Computed values

* bare Si(001)-2×1, band of the Ge-H stretch of GeH bonded to three Si (one mode per cell) at the reacting site after the step SiH4(g) → SiH3* + H* (at neighbouring atoms of two dimers in one row (bare Ge and bare Ge)), 2.4 nm² per periodic cell: r2SCAN+rVV10 (remark: not checked against measurements; this method's intensities are noisy on Si and Ge, and weak ones by twofold or more; the product may have lower forms) IR intensity per cell with the field normal to the surface 19 km/mol
* amorphous SiO2 with 4.1 OH/nm², band of the umbrella of CH3 bonded to Si (2 modes per cell) at the reacting site after the step O-H* + SiMe3(NMe2) → O-SiMe2(NMe2)* + CH4, 1.5 nm² per periodic cell: GGA-PBEsol (remark: not checked against measurements; one small patch, and a learned potential made the glass; the product may have lower forms; rough, from few k-points) IR band intensity per simulation cell (sum over both field directions parallel to the surface) 48 km/mol